{"formula": "Ga3BN4(1 0 -1) slab", "sg": "Cm, No. 8", "xc": "DFT-r2SCAN", "surface energy γ [J/m2]": 1.63}
{"formula": "ScTaC", "sg": "P-3m1, No. 164", "xc": "DFT-r2SCAN", "G-modulus [GPa]": 56, "elastic modulus [GPa]": 148}
{"formula": "HgCd4Te5", "sg": "R3m, No. 160", "xc": "r2SCAN+rVV10", "G-modulus [GPa]": 14, "elastic modulus [GPa]": 37}
{"formula": "CaZnSn", "sg": "P6_3mc, No. 186", "xc": "DFT-r2SCAN", "net magnetization [μ_B/atom]": 0.00}
{"formula": "Sr2Ni3Sn5", "sg": "Ibam, No. 72", "xc": "DFT-r2SCAN", "mean atomic volume [Å³ per atom]": 22.2}
{"formula": "Bi2FeO6", "sg": "C2/c, No. 15", "xc": "DFT-r2SCAN", "ΔE_f [eV per atom]": -1.14}
{"formula": "face-centered cubic Au(3 3 1) slab", "xc": "DFT-r2SCAN", "vacuum work function [eV]": 4.99, "experimental value": "Au (Fm-3m): work function 5.1 eV (approximate)"}
{"formula": "Nb5Te4", "sg": "I4/m", "xc": "DFT-r2SCAN", "G-modulus [GPa]": 41, "elastic modulus [GPa]": 105}